DFT results

Crystal & Space group & System & Functional & Result \\
\hline
Ga$_2$SiS & I$\bar{4}$2d, tetragonal & (110) surface, slab thickness = 11.7 Å & BEEF-vdW & ionization potential 5.4 eV \\
BaSr2Sc2O6 & I4/mmm & neutral Sr interstitial, 33-atom cell & MS1 & computed max. energy gap near E$_F$ 2.168 eV; computed occupied-unoccupied gap 0.000 eV \\
La2NiCdSb4 & P-4m2 & - & r²SCAN & lattice parameter a 4.373 Å; unit-cell parameter c 10.95 Å \\
ordered In$_{0.25}$Ga$_{0.75}$S & R3m, rhombohedral & zinc-on-gallium substitution (Zn$_\text{Ga}$) (site 1 of 3), substituted fraction x = 1/12 & r2SCAN+D3(BJ) & lattice parameter a 3.673 Å; unit-cell parameter c 46.38 Å; average bond length at the dopant site (4 nearest neighbors) 2.351 Å; ΔV/V (per-atom volumes) -0.688 % \\